When Sc<sub>3</sub>Zr<sub>4</sub>Ti (space group Pmm2, #25) is calculated with r²SCAN, the d<sub>NN</sub>(Sc–Ti) is 2.86 Å, the d<sub>NN</sub>(Zr–Ti) is 2.89 Å, the NN Sc–Sc separation is 2.91 Å and the d<sub>NN</sub>(Sc–Zr) is 3.03 Å.
We ran r²SCAN on La<sub>14</sub>ZnIn (space group P4/mmm, #123) and found that its d<sub>NN</sub>(La–Zn) is 3.56 Å, its NN La–La separation is 3.59 Å and its d<sub>NN</sub>(La–In) is 3.61 Å.
When Sr2TiMoO6 (space group C2/m, No. 12) is calculated with r²SCAN+U, the d<sub>NN</sub>(Ti–O) is 1.95 Å, the d<sub>NN</sub>(Mo–O) is 2.00 Å and the d<sub>NN</sub>(Sr–O) is 2.55 Å.
We ran r²SCAN on TiTaGeC (space group P63mc) and found that its d<sub>NN</sub>(Ti–C) is 2.13 Å, its d<sub>NN</sub>(Ta–C) is 2.18 Å and its d<sub>NN</sub>(Ti–Ge) is 2.71 Å.
When Y3CoCu2 (space group Pnma) is calculated with r²SCAN, the d<sub>NN</sub>(Co–Cu) is 2.38 Å and the d<sub>NN</sub>(Y–Co) is 2.77 Å.
When MgNbB4 (space group Immm) is calculated with r²SCAN, the NN B–B separation is 1.76 Å, the d<sub>NN</sub>(Mg–B) is 2.45 Å and the d<sub>NN</sub>(Nb–B) is 2.46 Å.
When ordered Ba<sub>0.625</sub>Sr<sub>0.25</sub>Ca<sub>0.125</sub> (space group Pmc2<sub>1</sub>, #26) is calculated with r²SCAN, the d<sub>NN</sub>(Ba–Ca) is 4.17 Å and the d<sub>NN</sub>(Ba–Sr) is 4.22 Å.
When Cr<sub>2</sub>NiB<sub>2</sub> (space group Immm, #71) is calculated with r²SCAN, the NN B–B separation is 1.72 Å, the d<sub>NN</sub>(Ni–B) is 2.02 Å and the d<sub>NN</sub>(Cr–B) is 2.20 Å.